Simulation summary

## NiSi (MnP prototype), (111) twin boundary, O interstitial, area per solute atom of 1.14 nm²
r²SCAN results
remark: not checked against measurements
segregation energy from its most stable form, which pushes one Ni off its site into an interstice, in bulk NiSi (negative if bound) (most stable site): -1.97 eV